DFT results

Compound & Space group & Method & T_CW [K] \\
\hline
cubic HgEuNaSb & F4̄3m & r2SCAN+U & -12 \\